DFT results

DFT (r2SCAN) run on MgScPt in Cmcm finished: room-temperature resistivity = 21 μΩ-cm
MACE-MPA-0 (machine-learned potential) run on CsRbO2 in Imm2 finished: cell volume per atom = 26 Å³/atom
PET-MAD-S 1.6 (machine-learned potential) run on Mg3CdTe4 in P-43m, under uniaxial strain of -0.5% in the [111] direction finished: strain energy per atom = 0.099 meV per atom, stress along the uniaxial loading direction (positive for tension) = -0.209 GPa
rVV10 run on InSbGeS4 in R3m finished: calculated direct band gap = 0.871 eV
DFT (r2SCAN) run on Mo2Cr3Fe in R-3m, -1.5% uniaxial strain along [11-20] finished: unit cell dimension a = 4.697 Å, c-axis length = 11.93 Å, volumetric mass density = 8.918 g cm⁻³, mean nearest-neighbor separation = 2.474 Å, shortest bond length from Mo to its first coordination sphere = 2.736 Å, longest Mo bond length in the first coordination shell = 2.949 Å
r²SCAN-L run on K2HfTeO6 in Fm-3m, +1.2% uniaxial strain along [001] finished: strain energy per atom = 1.767 meV per atom, stress along the uniaxial loading direction (positive for tension) = 4.027 GPa
DFT (PBEsol) run on AlNbO4 (aluminum niobate) in F-43m finished: E_form = -2.8 eV/atom
rVV10 run on In4Se5S in Cm (remark: without LO-TO splitting) finished: ω_max(Γ) = 262 1/cm
hybrid DFT (HSE06) run on Zn2SnSiAs4 in I-4 finished: calculated direct band gap = 1.385 eV
DFT (r2SCAN) run on Hg5STe4 in R3m (remark: without LO-TO splitting) finished: ω_max(Γ) = 237 1/cm
DFT (r2SCAN) run on CuGe2As3 in Cc (remark: without LO-TO splitting) finished: ω_max(Γ) = 276 1/cm
DFT (r2SCAN) run on Ca2CuAl3 in R-3m finished: room-temperature resistivity = 16 μΩ-cm